First-principles data

Formula; Case; Method; Remark; Result
SiO2(101) (α-cristobalite, single SiOH: 4.9 nm⁻²); "surface Si atom (bonded to 3 O, and to O of the adsorbate; 1.8 Å below the adsorbate-free surface's top heavy atom) beside reacted HCHO (turned into CH3O2 (with OH from the slab, on Si)), coverage 0.61 per nm²"; r2SCAN ΔSCF on r2SCAN+rVV10 geometries; "its lab check passed, but had no case like this; other products may be lower"; "Si 2p3/2 core-electron binding energy (CEBE) from the adsorbate-free substrate's vacuum level on a scale anchored to one measured line 108.55 eV; silicon 2p3/2 core-electron binding energy shift (ΔCEBE) from the same level in the substrate -0.10 eV; initial-state Si 2p3/2 chemical shift referenced to the substrate signal -0.10 eV; ΔBE_final(Si 2p3/2) vs. substrate peak 0.00 eV"
hydrogen-passivated Si(100)-2×1 surface with a single H on every dimer atom; "surface Si atom (bonded to 3 Si, and to Hf of the adsorbate; 0.1 Å above the adsorbate-free surface's top heavy atom) beside the adsorbed product of the step Si-H* + HfI4 → Si-HfI3* + HI, coverage 0.85 per nm²"; HSE06 ΔSCF on r2SCAN+rVV10 geometries; "its lab check passed, but had no case like this; the product may have lower forms"; "Si 2p3/2 core-electron binding energy (CEBE) from the adsorbate-free substrate's vacuum level on a scale anchored to one measured line 103.72 eV; silicon 2p3/2 core-electron binding energy shift (ΔCEBE) from the same level in the substrate -0.20 eV"
clean amorphous InGaZnO4; Si atom (bonded to 2 N and 2 C) of intact adsorbed SiMe2(NMe2)2, coverage 0.86 per nm²; HSE06 ΔSCF on r2SCAN+rVV10 geometries; "its lab check passed, but had no case like this; one small patch, and a learned potential made the glass"; Si 2p3/2 core-electron binding energy (CEBE) from the adsorbate-free substrate's vacuum level on a scale anchored to one measured line 108.00 eV
clean W(110) surface; "Si atom (bonded to N and 3 C; one of 2 alike) of intact adsorbed SiMe3(NHSiMe3), coverage 0.88 per nm²"; PBEsol ΔSCF on r2SCAN+rVV10 geometries; "its lab check passed, but had no case like this; at best metastable, as a reacted form is lower"; BE(Si 2p3/2) relative to the Fermi edge with single-line experimental calibration 101.09 eV
pristine β-Si3N4(0001); "surface Si atom (bonded to 3 N, and to C of the adsorbate; 0.2 Å below the adsorbate-free surface's top heavy atom; one of 2 alike) beside reacted AlMe2Cl (split into Al (on N), 2 × CH3 (on Si) and Cl (on Si)), coverage 0.67 per nm²"; PBEsol ΔSCF on r2SCAN+rVV10 geometries; "its lab check passed, but had no case like this; the surface is metastable, as it has a lower form; other products may be lower"; "Si 2p3/2 core-electron binding energy (CEBE) from the adsorbate-free substrate's vacuum level on a scale anchored to one measured line 106.89 eV; silicon 2p3/2 core-electron binding energy shift (ΔCEBE) from the same level in the substrate 0.16 eV"
clean NiSi(010) (Pnma setting, b the shortest axis); "surface Si atom (bonded to 6 Ni, and to Zr of the adsorbate; 1.4 Å below the adsorbate-free surface's top heavy atom) beside intact adsorbed ZrCl4, coverage 0.89 per nm²"; RPBE ΔSCF on r2SCAN+rVV10 geometries; "its lab check passed, but had no case like this; the thin slab distorts; the surface is metastable, as it has a lower form; a bond of the surface opens"; "BE(Si 2p3/2) relative to the Fermi edge with single-line experimental calibration 99.51 eV; silicon 2p3/2 core-electron binding energy shift (ΔCEBE) from the same level in the substrate -0.16 eV"
clean Cu(111) surface; "Si atom (in Cl5Si2; bonded to 3 Cl and Si) of reacted Si2Cl6 (split into Cl5Si2 (on Cu) and Cl (on Cu)), coverage 1.14 per nm²"; r2SCAN ΔSCF on r2SCAN+rVV10 geometries; "its lab check passed, but had no case like this; other products may be lower"; BE(Si 2p3/2) relative to the Fermi edge with single-line experimental calibration 102.11 eV
p(2×2)-O/Ir(111) (0.25 ML, fcc hollow); Si atom (bonded to 2 H and 2 Cl) of intact adsorbed SiH2Cl2, coverage 0.98 per nm²; RPBE ΔSCF on r2SCAN+rVV10 geometries; "its lab check passed, but had no case like this; at best metastable, as a reacted form is lower"; BE(Si 2p3/2) relative to the Fermi edge with single-line experimental calibration 101.54 eV
HfO2(-111) (monoclinic, hydroxylated, 2.3 terminal OH nm⁻² + 2.3 bridging OH nm⁻²); Si atom (bonded to N and 3 C) of intact adsorbed trimethyl(pyrrolidino)silane, coverage 0.76 per nm²; PBEsol ΔSCF on r2SCAN+rVV10 geometries; its lab check passed, but had no case like this; Si 2p3/2 core-electron binding energy (CEBE) from the adsorbate-free substrate's vacuum level on a scale anchored to one measured line 105.87 eV
bare CoSi2(111), ending in a Si-Co-Si trilayer; "surface Si atom (bonded to 3 Co and 2 Si, and to O of the adsorbate; level with the adsorbate-free surface's top heavy atom; one of 2 alike) beside intact adsorbed SO2, coverage 0.91 per nm²"; r2SCAN ΔSCF on r2SCAN+rVV10 geometries; its lab check passed, but had no case like this; "BE(Si 2p3/2) relative to the Fermi edge with single-line experimental calibration 99.73 eV; silicon 2p3/2 core-electron binding energy shift (ΔCEBE) from the same level in the substrate 0.34 eV; initial-state Si 2p3/2 chemical shift referenced to the substrate signal 0.31 eV; ΔBE_final(Si 2p3/2) vs. substrate peak 0.03 eV"
amorphous Si2N2O with 1.7 NH2, 3.4 OH and 3.4 NH per nm²; "surface Si atom (bonded to O and 2 N, and to O of the adsorbate; 2.1 Å below the adsorbate-free surface's top heavy atom) beside reacted MeCHO (turned into C2H6NO (with NH2 from the slab, on Si)), coverage 0.85 per nm²"; HSE06 ΔSCF on r2SCAN+rVV10 geometries; "its lab check passed, but had no case like this; one small patch, and a learned potential made the glass; the surface is metastable, as it has a lower form; other products may be lower"; "Si 2p3/2 core-electron binding energy (CEBE) from the adsorbate-free substrate's vacuum level on a scale anchored to one measured line 107.31 eV; silicon 2p3/2 core-electron binding energy shift (ΔCEBE) from the same level in the substrate 0.61 eV"
amorphous Al2O3 bearing 7.2 OH groups per square nanometer; Si atom (bonded to 2 F, and to O of the surface) of intact adsorbed SiF2, coverage 0.90 per nm²; r2SCAN ΔSCF on r2SCAN+rVV10 geometries; "its lab check passed, but had no case like this; one small patch, and a learned potential made the glass; the surface is metastable, as it has a lower form; a bond of the surface opens"; Si 2p3/2 core-electron binding energy (CEBE) from the adsorbate-free substrate's vacuum level on a scale anchored to one measured line 107.16 eV